Calculated properties

r2SCAN predicts that YbZr4S8 in R-3m has a small-sphere absorption in water over the 400–700 nm range of 7.4 μm²/μm³ and a small-sphere absorption in water over the 700–1350 nm range of 15 μm²/μm³.
r2SCAN predicts that TiRhPdAu in Pmmm, #47 has a small-sphere absorption in water over the 400–700 nm range of 7.8 μm²/μm³ and a small-sphere absorption in water over the 700–1350 nm range of 1.7 μm²/μm³.